- Mg4Pb3SnSr4 (space group Pm): DFT (LDA) (remark: doubtful: it includes the strain energy of another functional's geometry) formation energy from the elements -0.60 eV/atom